compound  symmetry  case  method  remark  result
gas-phase dissociative electron attachment e⁻ + MgCl(NEt2) → MgCl + NEt2⁻  -  -  B2GP-PLYP-D3(BJ)//ωB97X-D3(BJ)  not checked against measurements  thermochemical threshold energy at 0 K 2.34 eV
cubic Al3Sc  Pm-3m  Zr substituting for Sc (Zr(Sc))  RPBE + defect scattering theory  not checked against measurements  residual resistivity in the dilute limit 1.67 μΩ cm per at.%
clean CoSi2(111) with the surface stacking sequence Si/Co/Si  -  C atom (bonded to H and 2 C, and to Si of the surface) of intact adsorbed MgCp2, coverage = 0.91/nm2  r2SCAN+rVV10  partly dissociated, with a bond stretched by over 18%  bond length C-H 1.09 Å; bond length C-C 1.45 Å; bond length C-Si (to the surface) 2.15 Å; height above the adsorbate-free surface's top heavy atom 2.1 Å
orthorhombic YIrGe  Pnma  relaxed using the r2SCAN functional, b the shortest axis and c the longest  DFT-HSE06  -  ballistic conductance per area (across the (111) plane) 0.210 ×10¹⁵ S/m²
V_O with 2 added H near the a-Al2O3/a-InGa3Zn2O8 interface  -  at a depth of 1.2 Å in amorphous Al2O3 from interface 1  HISS  one site in one model; a nearby site is lower; a lower state of another sort isn't counted; includes a wider rearrangement of the stack; a lower structure may be missing; the passivant doesn't stay bonded at the defect; its depth differs with its charge; not checked against measurements  binding energy (positive if bound) relative to 2 free H atoms (Fermi level at the VBM of amorphous InGa3Zn2O8) 11.50 eV; binding energy (positive if bound) relative to 2 free H atoms (Fermi level at mid-gap of amorphous InGa3Zn2O8) 7.69 eV
bare W(110) versus amorphous Si3N4 with 4.3 NH2 and 4.3 NH per nm²  -  initial uptake of tricarbonyl(cycloheptatriene)molybdenum after the inhibitor acetic acid (100 Pa; a layer with a one-molecule gap in each cell wherever it stays), precursor at 10 Pa  transition-state theory on optB88-vdW//r2SCAN+rVV10 (no better than guessing on published processes)  r2SCAN+rVV10 missed its lab check on sticking probabilities; first steps on ideal surfaces, not a film's selectivity; one patch of a glass that a learned potential made; the slab has a lower form; this approach missed its lab check on selectivity; uptake on Si3N4 is rough; uptake on W(110) is rough  log10 of the uptake rate on W(110) over that on Si3N4 (150 °C) -10.2; log10 of the uptake rate on W(110) over that on Si3N4 (250 °C) -8.9; log10 of the uptake rate on W(110) over that on Si3N4 (350 °C) -8.0
atomic fluorine adsorbate on unpassivated NiAl(110)  -  adsorbate loading of 1.08 per nm²  vdW-DF2  the same calculation in r2SCAN+rVV10 missed its lab check  adsorption energy (negative if bound) -4.86 eV; adsorption energy (against half a free F2 molecule) -3.94 eV
amorphous WO3, OH coverage 4.1 nm⁻² (native WOx model)  -  tricarbonyl(trimethylenemethane)ruthenium adsorbed on a full inhibitor layer of acetic acid (bound by AcOH + OH* → C2H3O2* + H2O; 3.4 per nm²), 1.46 nm² surface unit cell  r2SCAN+rVV10  one patch of a glass that a learned potential made  shortest distance from the molecule's H to the surface's O 2.23 Å; height of the precursor's Ru above the undisturbed layer's top heavy atom 0.8 Å; net Bader charge of the adsorbed molecule 0.02 e
structurally rearranged fluorine-bearing amorphous Al2O3 with 3.6 oxygen atoms per square nanometer each replaced by 2 F  -  surface unit cell of 1.11 nm²  r2SCAN+rVV10  a rebuilt layer, which a real surface needn't reach; one patch of a glass that a learned potential made  number of broken back bonds in the cell 1
amorphous InGaO_x (In/Ga = 1/1)  -  O atom (neighbours Ga at 1.84 Å (which has 4 O), In at 2.03 Å (5 O), In at 2.21 Å (6 O)), 1 eV broadening applied, energies calibrated with the experimental ZnO peak, for defect-free quenched realization 2 after reorganising to a lower-energy structure  LAK with a full core hole on r2SCAN geometries  not checked against measurements; a learned potential made the glass  peak cross-section of the O K-edge absorption (1st of 2 peaks) 1.07 Mb; peak cross-section of the O K-edge absorption (2nd of 2 peaks) 0.41 Mb
reaction Co(EtCp)* + H* → Co* + EtCpH* on Co(0001)  -  EtCpH: 1-ethylcyclopentadiene  harmonic transition-state theory on RPBE//rev-vdW-DF2  only an estimate, as no saddle converged  log10 of the forward rate constant in s⁻¹ (200 °C, per site at unit coverages) -18.2; log10 of the forward rate constant in s⁻¹ (300 °C, per site at unit coverages) -12.9; log10 of the forward rate constant in s⁻¹ (400 °C, per site at unit coverages) -9.2; log10 of the backward rate constant in s⁻¹ (300 °C, per site at unit coverages) 0.0
Cu2O(100) with 5.6 bridging OH per nm² (a model of copper's native oxide), carrying the product of O-H* + RuO4 → O-RuO3(OH)*  -  reaction RuO3(OH)* + H2 → RuHO3* + H2O, 1.43 nm² surface unit cell  rev-vdW-DF2//r2SCAN+rVV10  not checked against measurements; a higher saddle may lie on the way; a lower path may exist; a spin crossing wasn't calculated; its electronic state is in doubt; the precursor's own reaction is doubtful  activation barrier (from the adsorbed state) 1.40 eV; transition-state energy (relative to the separated reactants) 1.32 eV
Si-terminated Mo3Si(110) with an adlayer of C atoms  -  1.35 nm² surface supercell  r2SCAN+rVV10//rev-vdW-DF2  not checked against measurements  mean formation energy per adsorbate (0.7 per nm², against CH4(g) and H2(g)) 2.68 eV
missing oxygen atom in amorphous In-Ga-Zn oxide with In, Ga and Zn in the atomic ratio 5:1:6  -  sample #3, 162 atoms  r2SCAN + transition-state theory  a learned potential made the glass; not checked against measurements; corrected for the glass's own relaxation  activation energy of the defect's diffusivity (charge +2, 100 to 400 °C) 1.50 eV; log10 of the diffusivity's Arrhenius prefactor in cm²/s (charge +2, 100 to 400 °C) -2.7
amorphous indium gallium zinc oxide with an atomic ratio of In:Ga:Zn = 4:2:3  -  In atom (with a share of the trapped electrons; neighbours O at 2.10, 2.25 and 2.25 Å; nearest metal Zn at 2.67 Å; 2.65 Å from the defect) at interstitial H (charge -1; as a hydroxyl; nearest metals Zn at 2.5 Å, In at 2.5 Å, In at 2.5 Å, In at 2.7 Å and Zn at 2.9 Å)  DFT-r2SCAN  such values missed their lab check, which had only other elements; a learned potential made the glass; it may ionize in a larger cell; metals trap two of the electrons, and in HSE06 such forms are almost never as stable as charge +1  quadrupole coupling C_Q of ¹¹⁵In -366 MHz; field-gradient asymmetry η 0.75
bare RuAl(110) surface  -  surface Al atom (bonded to 8 Ru and 6 Al; 2.1 Å below the surface's top heavy atom; one of 8 alike)  RPBE ΔSCF on r2SCAN+rVV10 geometries  its lab check passed, but had no case like this  core-level Al 2p3/2 binding-energy shift (relative to the substrate's own line) 0.07 eV
the reaction MoO2F* → MoO2* + F* on Mo(321)  -  -  RPBE//rev-vdW-DF2  this method puts whole depositions too far uphill  reaction energy (each species adsorbed separately) -0.96 eV
pseudomorphic Pd monolayer on Cu(111)  -  -  r2SCAN+rVV10  the added element's arrangement is assumed  d-band centre of top-layer Pd relative to the Fermi level -2.60 eV
gas-phase ion-pair formation e⁻ + MoCpMe(CO) → MoMe(CO)⁺ + Cp⁻ + e⁻  -  -  PBE0-D3(BJ)//ωB97X-D3(BJ)  not checked against measurements; a ground state's spin is unsure  thermochemical threshold energy at 0 K 8.99 eV
the reaction CCHC* → CHC* + C* on Rh(111)  -  -  harmonic transition-state theory on r2SCAN+rVV10//rev-vdW-DF2  the same calculation in rev-vdW-DF2 missed its lab check on barriers; the slab's lower magnetic state isn't used  log10 of the forward rate constant in s⁻¹ (200 °C) 2.2; log10 of the forward rate constant in s⁻¹ (300 °C) 4.2; log10 of the forward rate constant in s⁻¹ (400 °C) 5.6; log10 of the backward rate constant in s⁻¹ (300 °C, per site at unit coverages) 1.7
dissociation of Al(N(CH3)2)I2* into Al(N(CH3)2)I* and I* on Al-terminated Al3Ti(110)  -  -  r2SCAN+rVV10//rev-vdW-DF2  the same calculation in rev-vdW-DF2 missed its lab check  activation barrier from the adsorbed reactant 0.06 eV; energy of the transition state relative to the gas-phase reactant -2.74 eV
A-type La2O3  -  O self-interstitial (O(i)), charge +1, spin 1/2, about Ci symmetry, nucleus: O with 1 O at 1.32 Å and 3 La at 2.55 to 2.60 Å, part of the defect and with the most spin, mean of 2 alike  DFT-HSE06  this charge is never the stable one  isotropic ¹⁷O hyperfine coupling a -38.1 MHz; axial ¹⁷O hyperfine coupling b (A∥ = a + 2b) -77.6 MHz; net spin on the atom (in its Voronoi cell) 0.430 electrons; net s spin on the atom (in its PAW sphere) 0.007 electrons; net p spin on the atom (in its PAW sphere) 0.365 electrons
CH3C(CH3)CHC(CH3)CH3/Ru(10-11) adsorption system  -  -  rev-vdW-DF2  this method missed its lab check  formation energy (against CH4(g) and H2(g)) 3.72 eV
a-InGaZnO4  -  O atom (bonded to 2 In and 2 Zn; 2.65 Å from the defect) at interstitial H (charge -1; as a hydroxyl; nearest metals In at 2.6 Å, Zn at 2.6 Å, Ga at 2.7 Å, In at 2.7 Å and In at 2.7 Å)  DFT-r2SCAN  such values missed their lab check; a learned potential made the glass; metals trap two of the electrons, and in HSE06 such forms are almost never as stable as charge +1  quadrupole coupling C_Q of ¹⁷O -2.96 MHz; field-gradient asymmetry η 0.86